Computed values

| Formula | Symmetry | Functional | Result | expt. |
|---|---|---|---|---|
| tetragonal Y₄Cu₂LiAgC₂ | I4/mmm, no. 139 | PET-OMAD-S (machine-learned potential) | shear modulus (VRH average) 37.04 GPa; VRH Young's modulus 97.18 GPa; highest zone-center phonon frequency of the computed cell 713.7 1/cm; Y₂CuAgC–Y₂CuLiC mixing energy (P4/mmm endmembers as reference) 0.486 meV atom⁻¹; νH 0.312; polycrystalline longitudinal elastic wave velocity vl 4.916 km/s | - |
| orthorhombic WTaMo₄ | Cmmm, no. 65 | EAM (force field) | shear modulus (VRH average) 117.1 GPa; VRH Young's modulus 306.6 GPa; νH 0.309; polycrystalline longitudinal elastic wave velocity vl 5.731 km/s; polycrystalline shear wave velocity 3.010 km/s; θD from the mean sound velocity 397.5 K | - |
| rhombohedral Zn₂GaBiO₆ | R3, no. 146 | PBEsol | shear modulus (VRH average) 66.72 GPa; VRH Young's modulus 177.3 GPa; single-crystal elastic constant C11 293.9 GPa; single-crystal elastic constant C12 146.5 GPa; single-crystal elastic constant C13 112.5 GPa | - |
| Cu2CdSnS2Se2 | C2 | PBEsol | shear modulus (VRH average) 23.38 GPa; VRH Young's modulus 62.97 GPa; highest zone-center phonon frequency of the computed cell 319.2 1/cm; νH 0.347; polycrystalline longitudinal elastic wave velocity vl 4.292 km/s; polycrystalline shear wave velocity 2.080 km/s | - |
| rhombohedral HgIn₄As₄S | R3m, no. 160 | MACE-MPA-0 (machine-learned potential) | shear modulus (VRH average) 19.03 GPa; VRH Young's modulus 50.74 GPa; single-crystal elastic constant C11 81.11 GPa; single-crystal elastic constant C12 37.26 GPa; single-crystal elastic constant C13 32.54 GPa; single-crystal elastic constant C33 89.82 GPa | - |
| B1 MgO | - | r2SCAN | shear modulus (VRH average) 138.8 GPa; VRH Young's modulus 327.8 GPa; single-crystal elastic constant C11 321.4 GPa; single-crystal elastic constant C12 96.17 GPa; single-crystal elastic constant C44 159.6 GPa; νH 0.181 | shear modulus = 131 GPa (periclase, 298 K, VRH aggregate from single-crystal moduli), Young's modulus = 332 GPa (polycrystal), C11 = 289 GPa (rock-salt), C12 = 93 GPa (cubic), C44 = 154.6 GPa (rock-salt, single crystal, 293 K), Poisson's ratio = 0.175 (cubic, 293 K, polycrystal average from single-crystal data) |
| triclinic ordered Ta₀.₅Nb₀.₅Mo₄ | P1̄, no. 2 | PET-MAD-S 1.6 (machine-learned potential) | shear modulus (VRH average) 92.87 GPa; VRH Young's modulus 237.2 GPa; highest zone-center phonon frequency of the computed cell 226.3 1/cm; TaMo₄–NbMo₄ mixing energy (I4/m endmembers as reference) -1.041 meV atom⁻¹; νH 0.277; polycrystalline longitudinal elastic wave velocity vl 5.305 km/s | - |
| trigonal AgCuAl₄ | P3m1, no. 156 | PBEsol | shear modulus (VRH average) 45.12 GPa; VRH Young's modulus 117.5 GPa; single-crystal elastic constant C11 153.0 GPa; single-crystal elastic constant C12 76.72 GPa; single-crystal elastic constant C13 66.60 GPa; single-crystal elastic constant C33 164.3 GPa | - |